First-principles data

compound	symmetry	method	reflectivity (450 nm) [%]	reflectivity (550 nm) [%]	reflectivity (633 nm) [%]	reflectivity (650 nm) [%]
Ag-Zn-Ga-Al compound AgZn₂GaAl	P2₁/m, #11	r²SCAN	73	73	72	72
Ba2PdZn6	P-3m1	r²SCAN	58	63	67	67
Mg-Ir-Cu-In compound Mg₃IrCu₂In₃	P-62m, #189	r²SCAN	64	69	67	68
Ca-Ac-Rh-Zn compound CaAcRhZn	Amm2, #38	r²SCAN	53	53	54	55